At the r2SCAN meta-GGA level, HfTaCAs in P-3m1, no. 164 shows a reflectance dip wavelength of 430 nm and a reflectance at the local minimum of the reflection spectrum of 40 %.
At the r2SCAN meta-GGA level, HfZr2InC in P4/mmm, no. 123 shows a reflectance dip wavelength of 720 nm and a reflectance at the local minimum of the reflection spectrum of 43 %.
According to r2SCAN meta-GGA, CaCoIrB2 in I-4m2, no. 119 has a reflectance dip wavelength of 440 nm and a reflectance at the local minimum of the reflection spectrum of 29 %.
According to r2SCAN meta-GGA, CoCu3Ga6 in P3m1, no. 156 has a reflectance dip wavelength of 520 nm and a reflectance at the local minimum of the reflection spectrum of 54 %.
At the r2SCAN meta-GGA level, Zn2Ga3Al in P21/m, no. 11 shows a reflectance dip wavelength of 720 nm and a reflectance at the local minimum of the reflection spectrum of 71 %.
According to r2SCAN meta-GGA, Hf3Ru2Cu in P4/mmm, no. 123 has a reflectance dip wavelength of 390 nm and a reflectance at the local minimum of the reflection spectrum of 39 %.
According to r2SCAN meta-GGA, La3AuZn2 in P4/mmm has a reflectance dip wavelength of 610 nm and a reflectance at the local minimum of the reflection spectrum of 60 %.
At the r2SCAN meta-GGA level, Sr3Pd6In2 in Im-3m shows a reflectance dip wavelength of 480 nm and a reflectance at the local minimum of the reflection spectrum of 42 %.
At the r2SCAN meta-GGA level, SrPdSnGe2 in I4mm shows a reflectance dip wavelength of 600 nm and a reflectance at the local minimum of the reflection spectrum of 50 %.
At the r2SCAN meta-GGA level, CaRhAs2 in I4/mmm, no. 139 shows a reflectance dip wavelength of 580 nm and a reflectance at the local minimum of the reflection spectrum of 47 %.
At the r2SCAN meta-GGA level, SrPdP in P63/mmc, no. 194 shows a reflectance dip wavelength of 470 nm and a reflectance at the local minimum of the reflection spectrum of 41 %.
According to r2SCAN meta-GGA, Y4Ir3Pd in P4/mmm has a reflectance dip wavelength of 420 nm and a reflectance at the local minimum of the reflection spectrum of 33 %.
At the r2SCAN meta-GGA level, TlV2O6 in C2/m, no. 12 shows a reflectance dip wavelength of 660 nm and a reflectance at the local minimum of the reflection spectrum of 14 %.
At the r²SCAN+rVV10 level, Sr2Sn2As2P in C2/m shows a reflectance dip wavelength of 670 nm and a reflectance at the local minimum of the reflection spectrum of 34 %.
At the r2SCAN meta-GGA level, CaMg2Au2Ga2 in R-3m, no. 166 shows a reflectance dip wavelength of 510 nm and a reflectance at the local minimum of the reflection spectrum of 40 %.
At the r2SCAN meta-GGA level, Zr2Ta3Mo in R-3m, no. 166 shows a reflectance dip wavelength of 720 nm and a reflectance at the local minimum of the reflection spectrum of 56 %.